DFT results

rhombohedral S₂W, two-dimensional (2D) nanosheet, 2 layers / PBE+D3(BJ) / computed minimum direct band gap: 1.846 eV [measured: bulk S2W (3R, R3m): smallest direct gap 2.06 eV (77 K, A exciton transition energy, exciton binding not added)]
tetragonal YOCl (P4/nmm), (100) surface, 3.9 Å film / PBE0@PBE / computed minimum direct band gap: 7.409 eV
Ag₃BiIn₂O₆ (010) (C2/m), 10.2 Å film / PBEsol0 / computed minimum direct band gap: 3.443 eV
BiF₃ (001) (Pnma), 7.6 Å film / HSE / computed minimum direct band gap: 5.744 eV